First-principles data

Crystal, Space group, System, Method, Remark, Result
CuZrSi₂, P4/nmm, r²SCAN geometry, r2SCAN + Boltzmann transport with a constant mean free path, this method missed its lab check, ordinary weak-field Hall coefficient at 295 K (negative if electron-like) (field along a) 6.57 ×10⁻¹⁰ m³/C; ordinary weak-field Hall coefficient at 295 K (negative if electron-like) (field along c) 1.60 ×10⁻¹⁰ m³/C; ordinary weak-field Hall coefficient at 295 K (negative if electron-like) (averaged over directions) 4.92 ×10⁻¹⁰ m³/C
CdPt₂Sr₂, Immm, "r²SCAN geometry, a < b < c setting", LAK + Boltzmann transport with a constant relaxation time, the same calculation in r2SCAN missed its lab check on Hall coefficients for a constant mean free path; a component's sign depends on the scattering that is assumed, ordinary weak-field Hall coefficient at 295 K (negative if electron-like) (field along a) 0.251 ×10⁻¹⁰ m³/C; ordinary weak-field Hall coefficient at 295 K (negative if electron-like) (field along b) -1.35 ×10⁻¹⁰ m³/C; ordinary weak-field Hall coefficient at 295 K (negative if electron-like) (field along c) 0.522 ×10⁻¹⁰ m³/C; ordinary weak-field Hall coefficient at 295 K (negative if electron-like) (averaged over directions) -0.193 ×10⁻¹⁰ m³/C